With r2SCAN on HSE06 geometries, we obtain for a N interstitial defect adjacent to substitutional Sn (N(i)–Sn(Si)) in Si (charge 0, spin 1/2, about Cs symmetry, nucleus: Sn with 4 Si at 2.55 to 2.64 Å, part of the defect, 3.22 Å from the atom with the most spin) (remark: sensitive to the k-mesh) a net spin on the atom (in its Voronoi cell) of 0.027 electrons.